{"formula": "WMo", "sg": "Cmmm", "case": "+0.75% biaxial strain in the (010) plane", "xc": "PET-OMAD-S (machine-learned potential)", "cell volume per atom [Å3/atom]": 16}
{"formula": "alpha-Ga2O3", "sg": "R-3c", "case": "+1.5% uniaxial strain along [1-100], other dimensions held", "experiment": "unstrained Ga2O3 (corundum, R-3c): smallest direct gap 5.32 eV", "xc": "DFT-PBEsol", "calculated minimum direct band gap [eV]": 2.736}
{"formula": "RuMoP", "sg": "P-62m", "case": "on the lattice of ZrMoP", "xc": "DFT-PBE", "total density of states (TDOS) at EF [states/eV per atom]": 1.098, "spin polarization around the Fermi energy [%]": -24.59, "maximum spin magnetic moment on a single atom [Bohr magnetons]": 0.410}
{"formula": "BaSrTi2O6", "sg": "Pm", "case": "+0.75% uniaxial strain along [010]", "xc": "DFT-PBEsol", "remark": "doubtful: the cells may differ in a second way, such as a distortion that only some of them made, so their differences needn't come from the stated change", "unit-cell edge length a [angstrom]": 3.958, "lattice constant c [angstrom]": 3.930, "average nearest-neighbor distance [angstrom]": 2.084, "shortest Ti nearest-neighbour distance [angstrom]": 1.880, "longest center-to-vertex distance in the Ti coordination polyhedron [angstrom]": 2.078, "mean transverse strain ε_trans [%]": -0.303}